When the uncharged aqueous species [TiF(OH)3(H2O)2] (distorted octahedral structure, 2S + 1 = 1) is calculated with B3LYP-D4/C-PCM with no outer waters, the r(O–H) for the most positive H is 0.971 angstrom, the ZPE is 231.0 kJ mol⁻¹ and the number of atoms directly bonded to the titanium atom is 6.